Computed values

r²SCAN run on CaAg4Au in No. 216 finished: volume = 19.7 Å³/atom